Simulation summary

## B₇P₄AsSb₂ [Cm, No. 8], neutral V(B) defect (site 7 of 7), 42-atom cell, from the pure elements
SevenNet-l3i5 (machine-learned potential) results
ΔE_f: 0.86 eV

## MgTiIrRh [F4̄3m, No. 216], neutral Ti(Ir) defect, 32-atom cell, from the pure elements
PET-OMAD-S (machine-learned potential) results
ΔE_f: 2.50 eV

## GeSi2 [I41/amd], neutral Si-on-Ge antisite, 30-atom cell, Ge-rich
r²SCAN+rVV10 results
remark: doubtful: it includes the strain energy of another functional's geometry
ΔE_f: -0.03 eV

## Pd₅Sn₇ [I4mm, No. 107], neutral Oᵢ defect, 36-atom cell, Sn-rich
MACE-MPA-0 (machine-learned potential) results
ΔE_f: -1.25 eV

## CaLa4Ag5 [P4/mmm], neutral Ca-on-La antisite (site 1 of 2), 40-atom cell, from the pure elements
DFT-HSE06 results
remark: doubtful: it includes the strain energy of another functional's geometry
ΔE_f: 0.03 eV

## TaNb₄Ge₃ [C2/c, No. 15], neutral Nb(Ge) defect (next to 8 Nb and 2 Ta), 32-atom cell, from the pure elements
DFT-PBEsol results
ΔE_f: 2.43 eV

## Ta₃Nb₂Au [P4/mmm, No. 123], neutral Nb(Au) defect, 24-atom cell, from the pure elements
TPSS results
remark: doubtful: it includes the strain energy of another functional's geometry
ΔE_f: -0.08 eV

## InAl₇P₂As₆ [R3m, No. 160], neutral V(Al) defect (site 7 of 7), 48-atom cell, from the pure elements
DFT-PBEsol results
ΔE_f: 4.00 eV

## W₂Mo₄C₅Si [P3m1, No. 156], neutral Si(Mo) defect (site 2 of 4), 48-atom cell, from the pure elements
r²SCAN+SOC results
remark: doubtful: it includes the strain energy of another functional's geometry
ΔE_f: 3.93 eV

## AsSeCl [C2/m], neutral As-on-Se antisite, 36-atom cell, from the pure elements
PET-OMAD-S+D3(BJ) (machine-learned potential) results
ΔE_f: 0.74 eV

## MgNi3 [P-4m2], neutral Mg-on-Ni antisite (16-fold site), 24-atom cell, Mg-rich
SevenNet-l3i5 (machine-learned potential) results
ΔE_f: -1.51 eV

## Sr2Pt3Ga4Sn [P-4m2], neutral Pt vacancy (5-fold site), 30-atom cell, from the pure elements
r²SCAN+D3(BJ)-ATM results
ΔE_f: 2.47 eV

## Na₂SrPbCl₆ [R3, No. 146], neutral V(Na) defect (site 1 of 2), 40-atom cell, from the pure elements
vdW-DF2 results
remark: doubtful: it includes the strain energy of another functional's geometry
ΔE_f: 4.90 eV

## CaPbTi₂O₆ [Amm2, No. 38], neutral V(O) defect (site 1 of 4), 30-atom cell, from the pure elements
DFT-r2SCAN results
ΔE_f: 6.04 eV

## TiMo3Te8 [P-6m2], neutral Te vacancy (site 1 of 4), 36-atom cell, from the pure elements
r²SCAN+SOC results
remark: doubtful: it includes the strain energy of another functional's geometry
ΔE_f: 2.17 eV

## BaAl₂Ti₂O₈ [P3̄, No. 147], neutral V(Ti) defect, 26-atom cell, from the pure elements
MACE-MPA-0 (machine-learned potential) results
ΔE_f: 15.35 eV